Calculated properties

r2SCAN meta-GGA predicts that AuGaS2 [R-3m] (at 300 K) has a median heat-carrier speed in the most thermally conductive direction of 3.2 km s⁻¹ and a median τ of heat-carrying phonons along the κ_max direction of 24 ps.